Calculated properties

formula; space group; functional; Hill shear modulus [GPa]; Hill-averaged Young's modulus [GPa]; largest normal-mode wavenumber at the simulation cell's Brillouin-zone center [cm-1]; mixing energy relative to Cd4HgSeTe4 and Mg4HgSeTe4 in the Imm2 structure [meV/atom]; ν_VRH; longitudinal sound velocity vl (polycrystalline) [km s⁻¹]
ordered Mg0.2Cd0.6Hg0.2Se0.2Te0.8; #8; PBEsol; 13.59; 36.77; 253.6; 5.882; 0.353; 3.204